DFT results

1. tetragonal CO2 (P42/mnm, #136): HSE06+D3 cell parameter a 4.343 angstrom, theoretical density 1.613 g/cm3, mean distance to the closest neighbouring atom 1.162 angstrom, minimum first-shell coordination distance d_min of O 1.162 angstrom, distance from oxygen to the furthest atom in its first coordination sphere 1.162 angstrom [measured: CO2 (solid, Pa-3): density 1.56 g/cm³ (solid)]
2. monoclinic Sr3MoO6 (C2/m, #12): HSE06 cell parameter a 10.08 angstrom, unit cell dimension b 5.897 angstrom, c lattice constant 5.966 angstrom, theoretical density 5.104 g/cm3, mean distance to the closest neighbouring atom 2.086 angstrom, cell angle beta (conventional cell) 123.4 deg